First-principles data

Crystal & Case & Method & Remark & Energy relative to AbCaB CaBcA stacking [meV per unit cell] & Interlayer spacing between the facing atomic planes [Å] \\
\hline
parallel bilayer of Bi2Te3 midway between AbCaB CaBcA and AbCaB AbCaB stacking & registry given bottom first, anions in caps & rev-vdW-DF2 & not checked against measurements; sensitive to the choice of valence shells & 62.10 & 3.093 \\